Q: What does WC give for a SiGe₂N₄(010) slab [P2₁/m] (7.6 Å film)?
A: The ionization potential is 5.78 eV.

Task: estimate the DFT-HSE06 result for an In₃As₂Sb(112̄0) slab [P3m1] (8.8 Å film).
Answer: ionization potential 5.17 eV